First-principles data

crystal & space group & method & remark & enthalpy of mixing ΔH$_{mix}$ from the Fm-3m end members KF and KBr [meV atom⁻¹] \\
\hline
Br1 F3 K4 & Pm-3m & PBEsol & doubtful: the cell and its end members may not have kept one structure & 162.9 \\
K4Br3F & Pm-3m & PET-OMAD-S (machine-learned potential) & doubtful: the cell and its end members may not have kept one structure & 95.05 \\